Q: What does DFT (PBEsol) give for Zr at the Σ11 (332)[1-10] symmetric tilt grain boundary in bcc Mo (one solute atom per 0.93 nm²) (remark: the same calculation in r2SCAN missed its lab check)?
A: The energy change on moving the solute from a substitutional site in bulk Mo to the most stable segregation site is -0.73 eV.